| Compound | Space group | Case | Functional | Remark | me* [m0] | measured |
|---|---|---|---|---|---|---|
| NaCl-type CaSe | - | +2.25% uniaxial strain along [001] | GLLB-SC | doubtful | 0.40 | - |
| SrH2 | #225 | - | DFT-PBEsol | - | 0.47 | - |
| Li2CN2 | #139 | +1% uniaxial strain along [001] | DFT-PBE | - | 0.75 | - |
| cubic antiperovskite K3IO | - | - | DFT-PBEsol | - | 0.31 | - |
| wurtzite BP | P63mc | +2.4% biaxial strain in the (11-20) plane | PBE+rVV10L | doubtful | 0.36 | unstrained BP (zincblende, F-43m): electron mass = 0.67 m_e (300 K) |
| CaMg2Sb2 | P-3m1 | -1.5% biaxial strain in the (0001) plane | DFT-PBEsol | - | 0.30 | - |
| HfPtSi | #216 | -1.2% biaxial strain in the (001) plane | AM05+SOC | doubtful | 1.03 | - |
| GeC | R-3m | +3% uniaxial strain along [1-100] | r2SCAN+D3(BJ) | doubtful | 0.35 | - |
| PbNb2O6 | #162 | - | DFT-PBEsol | - | 0.99 | - |
| antifluorite Rb2S | Fm-3m | +1.6% biaxial strain in the (001) plane | MS2 | - | 0.37 | - |
| zinc-blende InP | #216 | - | DFT (LDA) | - | 0.05 | electron mass = 0.079 m_e (band edge) |
| NaInO2 | R-3m | - | TPSS | - | 0.25 | - |